Simulation summary

We ran DFT-r2SCAN on ordered Cd0.5Zn0.5Te [P3m1] (+2% biaxial strain in the (0001) plane) and found that its a is 4.549 Å, its unit-cell parameter c is 7.306 Å, its mass per unit volume is 5.492 g cm⁻³, its average nearest-neighbour interatomic distance is 2.718 Å, its distance from tellurium to the closest atom in its first coordination shell is 2.655 Å and its largest Te–ligand distance in the first coordination shell is 2.837 Å. When ordered Ga0.4Al0.6P0.8As0.2 [R3m] is calculated with DFT-r2SCAN, the static dielectric constant is 10.5. When ordered In0.5Ga0.5As0.5P0.5 [Pmm2] is calculated with DFT-PBEsol, the ΔEf is -0.25 eV per atom. When Al2AsSb [R3m] is calculated with PET-OMat-S (machine-learned potential) (remark: without LO-TO splitting), the highest Γ-point phonon frequency is 349 cm⁻¹.